Calculated properties

Formula	Functional	d(C_ads–Ru_surf), shortest [angstrom]	Maximum C–C bond distance in the adsorbate [angstrom]
cyclo[C(CH₂CH₃)CH₂CHCHCHCH] surface species on ruthenium (101̄1)	rev-vdW-DF2	2.12	1.52